Simulation summary

Formula & Space group & Case & Functional & Volume [Å³ per atom] \\
\hline
ordered In$_{0.8}$Ga$_{0.2}$P$_{0.2}$As$_{0.8}$ & R3m, #160 & +3% (0001) biaxial strain & DFT (PBEsol) & 27.6 \\